Computed values

zinc-blende indium(III) phosphide (space group F4̄3m), phosphorus on the indium site adjacent to a sulfur substitutional on phosphorus, charge +1, C3v symmetry; HSE06 at r²SCAN's lattice (remark: further local modes may be missing); mean distance from P to 3 P neighbours (for the defect's P, 64-site cell, one k-point) 2.267 Å; mean distance from S to 3 In neighbours (for the defect's S, 64-site cell, one k-point) 2.516 Å